Calculated properties

Calculations on interstitial hydrogen near the interface between amorphous HfO2 and the underlying amorphous SiO2 (3.4 Å from interface 1 in a-SiO2, bonded to 1 O for q = +1 and to 1 Si for q = -1) with TASK (remark: one site in one model; the same calculation in HSE06 missed its lab check) yield an effective correlation energy U_eff at charge state 0 of -3.58 eV. With HSE06, we obtain for O_i near the SiO2/Si(001) interface in model 3 (2.4 Å inside a-SiO2 from interface 1, Si coordination number 2 (q = 0) and 2 (q = -2)) (remark: one site in one model; the defect moves or rebonds away from this site; its depth differs with its charge; this method missed its lab check) an effective correlation energy U_eff at charge state -1 of 0.56 eV. Calculations on interstitial oxygen near the interface between amorphous HfO2 and the underlying amorphous In3GaZn2O8 (5.4 Å inside a-In3GaZn2O8 from interface 2, coordinated by 2 O (q = +2) or by 2 In and 1 Zn (q = -2)) with TASK (remark: one site in one model; its depth differs with its charge; the same calculation in HSE06 missed its lab check) yield an effective correlation energy U_eff at charge state +1 of -0.22 eV. With HISS, we obtain for interstitial O near the interface of HfO2 on GaN(0001) (4.4 Å into the amorphous HfO2 from interface 2, the N face, (000-1), of GaN against HfO2, bonded to 3 Hf + 1 O at charge 0, bonded to 4 Hf at charge -2) (remark: one site in one model; includes a wider rearrangement of the stack; not converged with the cell's size; the same calculation in HSE06 missed its lab check) an effective correlation energy U_eff at charge state -1 of -0.62 eV. Calculations on N_O point defect close to the interface of amorphous HfO2 on amorphous InGa3Zn2O8 (0.6 Å from interface 1 in a-InGa3Zn2O8, coordinated by 1 Ga, 1 Hf and 1 Zn) with HSE06 (remark: one site in one model; includes a wider rearrangement of the stack; not converged with the cell's size; this method missed its lab check) yield an effective correlation energy U_eff at charge state +3 of 0.44 eV, an effective correlation energy U_eff at charge state +2 of 0.28 eV, an effective correlation energy U_eff at charge state +1 of 0.35 eV and an effective correlation energy U_eff at charge state 0 of -0.68 eV. Calculations on H_i in the interfacial region of Si2N2O on Si(001) (2.7 Å into Si, measured from interface 1, 1 N bonds (q = +1), 1 Si bonds (q = -1)) with r²SCAN (remark: one site in one model; its depth differs with its charge; the same calculation in HSE06 missed its lab check) yield an effective correlation energy U_eff at charge state 0 of -0.42 eV. With TASK, we obtain for W on Hf's site near the interface of amorphous HfO2 on monolayer WS2 (5.7 Å into the amorphous HfO2 from interface 1, at a site bonded to 6 O) (remark: one site in one model; the same calculation in HSE06 missed its lab check) an effective correlation energy U_eff at charge state +1 of 0.59 eV. Calculations on an O vacancy near the interface of orthorhombic HfO2(100) on amorphous Al2O3 (1.0 Å into the amorphous Al2O3 from interface 2, at a site bonded to 2 Al + 1 Hf) with TASK (remark: one site in one model; a lower structure may be missing; the same calculation in HSE06 missed its lab check) yield an effective correlation energy U_eff at charge state +1 of 0.38 eV. With TASK, we obtain for interstitial O near the interface of Al2SiO5 on GaN(0001) (1.3 Å into the GaN from interface 2, the N face, (000-1), of GaN against Al2SiO5, bonded to 4 Ga at charge +2, bonded to 3 Ga at charge -2) (remark: one site in one model; includes a wider rearrangement of the stack; the same calculation in HSE06 missed its lab check) an effective correlation energy U_eff at charge state 0 of 1.72 eV and an effective correlation energy U_eff at charge state -1 of -0.43 eV. With HSE06, we obtain for H_i in the interfacial region of HfSiO4 on Si(001) (depth 7.9 Å into Si measured from interface 2, the lower Si(001) face facing HfSiO4, 2 Si bonding partners at charge +1, 1 Si at charge -1) (remark: one site in one model; this method missed its lab check) an effective correlation energy U_eff at charge state 0 of -0.10 eV. Calculations on interstitial oxygen near the interface between amorphous HfO2 and the underlying amorphous InGaZnO4 (1.1 Å deep in amorphous InGaZnO4 measured from interface 1, +2 state with 1 Hf, 1 O and 1 Zn neighbours, -2 state with 2 In and 1 Zn neighbours) with r²SCAN (remark: one site in one model; includes a wider rearrangement of the stack; the defect moves or rebonds away from this site; not converged with the cell's size; the same calculation in HSE06 missed its lab check) yield an effective correlation energy U_eff at charge state +1 of -0.18 eV, an effective correlation energy U_eff at charge state 0 of 0.14 eV and an effective correlation energy U_eff at charge state -1 of 0.35 eV. Calculations on an In-vacancy defect close to the Al2O3-on-In0.5Ga0.5As(001) interface (In0.5Ga0.5As termination: As) (8.4 Å toward the In0.5Ga0.5As interior from interface 2, at the lower, As-terminated (001) face of In0.5Ga0.5As against Al2O3, 4 As neighbour shell) with HSE06 (remark: one site in one model; the defect moves or rebonds away from this site; a broken-symmetry spin state; this method missed its lab check) yield an effective correlation energy U_eff at charge state -1 of 0.16 eV.